Calculated properties

crystal & system & theory & Cu-O distance (bond that the reaction breaks) [Å] & Cu-O Mayer bond order (bond that the reaction breaks) & Si-N distance (bond that the reaction breaks) [Å] & Si-N Mayer bond order (bond that the reaction breaks) & Cu-N distance (bond that the reaction forms) [Å] & Cu-N Mayer bond order (bond that the reaction forms) \\
\hline
reactant complex of the gas-phase ligand exchange Cu(dmap)2 + SiH3N(CH3)2 → Cu(N(CH3)2)(dmap) + SiH3OCH(CH2N(CH3)2)(CH3) & doublet; dmap: 1-dimethylamino-2-propoxide & ωB97X-D3(BJ) & 1.91 & 0.95 & 1.77 & 0.91 & 2.25 & 0.23 \\